DFT-HSE06 run on Ag2CdSiSTe3 (Cm), 50% unlike-species pairs, Cm ordering finished: calculated band gap = 1.5 eV
DFT-r2SCAN run on full-Heusler MnCo2Al, (110) plane strained biaxially by +0.8% finished: calculated band gap = 0.0 eV
r²SCANh run on YAl5B2N8 (P3m1) finished: calculated band gap = 2.8 eV
DFT-PBEsol run on 33R-carborundum, (10-10) in-plane biaxial strain of +2.4%, no out-of-plane cell relaxation finished: calculated band gap = 1.6 eV [observed: unstrained SiC (33R, R3m): band gap 3.0 eV (4.2 K)]
GFN1-xTB (tight binding) run on 3R-tungsten(IV) sulfide (R3m), +1.5% uniaxial deformation along [1-100], cell otherwise fixed (remark: doubtful: it relaxed to a cell whose proportions differ from the given one's by over 8%) finished: calculated band gap = 1.7 eV [observed: unstrained WS2 (3R, R3m): optical gap 2.07 eV]
DFT-HSE06 run on Ag3AlS4 (Pc) finished: calculated band gap = 0.0 eV
evGW0@r²SCAN run on In6MoO12 (R-3) finished: calculated band gap = 3.4 eV
rMS-RPBEl run on WCo2 (C2/m), under 12 GPa finished: calculated band gap = 0.0 eV
HSE06+D3 run on C6Br4O6Ru2 (C2/m) finished: calculated band gap = 3.6 eV
DFT-PBEsol run on Ta4VW (Pmma) finished: calculated band gap = 0.0 eV
HSEsol run on ordered Mg0.2Zn0.8S0.2Te0.8 (I-4m2) finished: calculated band gap = 2.1 eV
DFT-HSE06 run on Pd3Ga (P6_3/mmc), cell parameters taken from Pd3Al finished: calculated band gap = 0.0 eV
HSE06+D3(BJ) run on C8H8I4 (P21/c), +1% uniaxial strain along [010] finished: calculated band gap = 3.5 eV
DFT-PBEsol run on ordered Ga0.2Al0.8P0.8As0.2 (R3m) finished: calculated band gap = 1.2 eV
LDA (VWN) run on ScTaS4 (P2/m) finished: calculated band gap = 0.0 eV
HSE06+D3 run on AlIn3Se4 (Cm), P1 order with 0% unlike pairs (remark: doubtful: a label or description may not fit the structure that was computed) finished: calculated band gap = 1.5 eV
PBEsol+SOC run on NbCo3B2 (P6/mmm) finished: calculated band gap = 0.0 eV
DFT-PBEsol run on Ba2Y2O5 (P21/c) (remark: doubtful: the cell's symmetry or starting geometry may have kept it from a lower structure) finished: calculated band gap = 2.9 eV
DD-PBE0 run on silver hexafluorotitanate (P-31m) finished: calculated band gap = 5.6 eV
DFT-HSE06 run on YScNb2Si2 (Ima2) finished: calculated band gap = 0.0 eV
DFT-HSE06 run on α-germanium(II) telluride (R3m), under +3% shear between [1-100] and [11-20] finished: calculated band gap = 0.5 eV [observed: unstrained GeTe (R3m): optical gap 0.8 eV (crystalline, approximate absorption edge, probably Burstein-shifted above the true gap)]
DFT-r2SCAN run on Ir4Pt5 (I4/mmm), cell parameters taken from Co4Pt5 finished: calculated band gap = 0.0 eV
SCAN run on Pt5Sn2 (P4/mmm), uniaxially strained by +2% along [110] finished: calculated band gap = 0.0 eV
DFT-PBEsol run on Zr6CuSn (Pm-3), uniaxially strained by -1% along [111] finished: calculated band gap = 0.0 eV